Simulation summary

Compound & System & Method & Remark & Result \\
\hline
Rh(acac)(cod)/O$_2$ thermal ALD process for Rh on Rh(100) & doses: 10 Pa for 2 s then 100 Pa for 10 s, with 5 s purges, acac: acetylacetonate, cod: 1,5-cyclooctadiene & a mean-field microkinetic model on rev-vdW-DF2 (worse than guessing on published processes) & this model missed its lab check; the model has no sink for the precursor's carbon, so any that stays limits growth; saturation is unsure, as dense layers rebuild the surface; the precursor may go on decomposing, so the real window may end far lower; the film may be impure & lowest temperature of the ALD window (scanned from 50 to 400 °C) 150 °C \\
thermal ALD of MoSi$_2$ by sequential MoF$_5$ and then Si$_3$H$_8$ exposures on Mo/Si-terminated tetragonal-phase MoSi$_2$(110) & doses: 10 Pa for 2 s then 100 Pa for 10 s, with 5 s purges & a mean-field microkinetic model on RPBE//rev-vdW-DF2 (worse than guessing on published processes) & this model missed its lab check; growth from the precursor alone may be false; some by-products' volatility is assumed; the window has gaps; a dose's limit may be the assumed depth at some temperatures & lowest temperature of the ALD window (scanned from 50 to 400 °C) 125 °C; highest temperature of the ALD window (scanned from 50 to 400 °C) 400 °C \\